r2SCAN+rVV10 gives La4BiO4I (space group Pmmn) an E_form of -3.12 eV per atom. r2SCAN+U gives the manganese oxide Mn2O3 (space group R-3) a net magnetization of 0.00 Bohr magnetons per atom.